Simulation summary

C3H5AuClN (space group P21/m), at 2 GPa
functional: HSE06+D3
mean electron effective mass: 1.85 m_e

α-tellurium dioxide, +3% (001) biaxial strain, out-of-plane dimension fixed
functional: DFT (PBEsol)
mean electron effective mass: 0.81 m_e

zirconium germanate (ZrGeO4) (space group P-4m2)
functional: DFT (PBEsol)
mean electron effective mass: 0.25 m_e

ordered SnSe0.75Te0.25, 2D form, +0.75% in-plane biaxial strain
functional: HSE12s
remark: doubtful
mean electron effective mass: 0.16 m_e